DFT results

Compound & Symmetry & System & Functional & Remark & Result \\
\hline
gallium zinc oxide (amorphous, 1 Ga per 5 Zn) & - & O atom (bonded to 4 Zn; 2.73 Å from the defect) at interstitial H (charge -1; as H on metal; nearest metals Zn at 1.6 Å, Zn at 1.7 Å, Zn at 2.2 Å, Zn at 2.8 Å and Zn at 3.2 Å) & LAK on r2SCAN geometries & such values missed their lab check; a learned potential made the glass; usually not the lowest form at this charge; includes a lasting rearrangement of the glass & ¹⁷O quadrupole coupling constant (C_Q) -1.80 MHz \\
amorphous In-Ga-Zn oxide (In:Ga:Zn = 1:2:1) & - & O atom (bonded to 2 In and 2 Zn; 3.59 Å from the defect) at interstitial H (charge -1; as H on metal; nearest metals Zn at 1.8 Å, In at 1.9 Å, Zn at 2.8 Å, Ga at 3.0 Å and Zn at 3.2 Å) & HSE06 on r2SCAN geometries & such values missed their lab check; a learned potential made the glass; usually not the lowest form at this charge; includes a lasting rearrangement of the glass & ¹⁷O quadrupole coupling constant (C_Q) -1.72 MHz \\
free pair of neutral selenium and rhenium atoms & - & lowest state found, φ defined by V(r) = (Z_1Z_2e²/4πε_0r)φ(r) & scalar-relativistic r2SCAN & not checked against measurements & V(r)/[Z₁Z₂e²/(4πε₀r)] at a separation of 0.35 Å 0.0832; V(r)/[Z₁Z₂e²/(4πε₀r)] at a separation of 0.4 Å 0.0649; V(r)/[Z₁Z₂e²/(4πε₀r)] at a separation of 0.45 Å 0.0515; V(r)/[Z₁Z₂e²/(4πε₀r)] at a separation of 0.5 Å 0.0410; V(r)/[Z₁Z₂e²/(4πε₀r)] at a separation of 0.6 Å 0.0257; V(r)/[Z₁Z₂e²/(4πε₀r)] at a separation of 0.7 Å 0.0167 \\
IrF$_3$⁻ formation by electron attachment to gas-phase IrOF$_3$ with loss of a neutral oxygen atom & - & - & PBE0-D3(BJ)//ωB97X-D3(BJ) & not checked against measurements; a ground state's spin is unsure & thermochemical threshold E$_{th}$(0 K) 1.03 eV \\
MoO(OH)Cl$_2$(ads) → MoOCl$_2$(ads) + OH(ads) on Mo(110) & - & - & r2SCAN+rVV10//rev-vdW-DF2 & this method puts whole depositions too far uphill & ΔE$_r$ (each adsorbed species calculated separately) -0.21 eV \\
free-standing ($\bar{1}$01) slab of monoclinic (P21/c) Hf$_{0.5}$Zr$_{0.5}$O$_2$ with 8 cation layers & - & layered Hf/Zr ordering, 3 adsorbed HF per face, 35 Å² surface cell & LDA on r2SCAN+rVV10 geometries & not checked against measurements & surface energy (mean of both faces, relative to the crystal and free HF at 0 K) -1.18 J/m²; energy above the monoclinic bulk (space group P21/c), with HF referenced to the free molecule at 0 K -323.3 meV per cation; total-energy change on adsorption per HF added to the pristine slab (negative if stabilizing) -2.012 eV \\
I atom loss from gaseous NbI$_2$ to form NbI & - & - & r2SCAN-D4//ωB97X-D3(BJ) & not checked against measurements; includes a large, rough spin-orbit shift & bond cleavage energy at 0 K 3.48 eV \\
CH$_2$NH on Ru(10$\bar{1}$5) & - & - & rev-vdW-DF2 & - & ΔZPE of adsorption 0.07 eV; net charge of the adsorbed species by Bader analysis -0.34 e; ΔΦ (after minus before adsorption) at one adsorbate per 1.35 nm² -0.31 eV; highest harmonic vibrational frequency of the adsorbate 3374 1/cm \\
adsorbate-free rutile-type TiO$_2$(110) & - & etch step *OH + *OH → *O + H2O(g) (H2O forming from OH and a neighbouring OH; once the site has reacted with 2 HBr), surface unit cell of 1.15 nm² & HSE06-D3(BJ)//r2SCAN+rVV10 & not checked against measurements; sensitive to the slab's thickness; the initial surface may have a lower form & reaction energy to the separated products 2.26 eV; ΔE$_{rxn}$ before desorption of the products 0.58 eV \\
B-substituted Al$_{0.67}$Sc$_{0.33}$N in the layered hexagonal phase, kept flat, with B at 8.33% cation-site occupancy & - & epitaxially strained to the (0001) plane of the wurtzite phase at -2% biaxial strain, single Al$_{28}$Sc$_{16}$B$_4$N$_{48}$ SQS & r2SCAN+rVV10 & - & effective coordination number of aluminum 3.4; average bond length of Al 1.828 Å; effective coordination number of scandium 4.0; average bond length of Sc 2.036 Å; effective coordination number of boron 2.9; average bond length of B 1.481 Å \\
RuSi & Pm-3m & free-standing 0.73 nm thick (100) film, 5 atomic layers, both faces Si-terminated, 300 K, current along [010] & RPBE on rescaled r2SCAN geometries & not checked against measurements & ballistic electrical conductance per unit transverse length 8.13 G₀/nm; ballistic conductance per unit cross-sectional area 0.855 ×10¹⁵ S/m²; area-normalized ballistic conductance relative to bulk 1.93; bulk-normalized conductivity (CRTA, same τ as bulk) 0.835; ratio of majority-spin to total ballistic conductance 44 % \\
orthorhombic PtLa & Cmcm & grain-boundary-free, perfectly rough surfaces (p = 0), orientationally averaged & PBEsol + a Boltzmann size-effect model & not checked against measurements; its bulk resistivity comes from a calculation that missed its lab check & ρ$_{film}$ (5 nm, 295 K) 28.1 micro-ohm cm; ρ$_{film}$ (10 nm, 295 K) 22.2 micro-ohm cm; ρ$_{film}$ (20 nm, 295 K) 19.2 micro-ohm cm; ρ$_{film}$ (50 nm, 295 K) 17.4 micro-ohm cm \\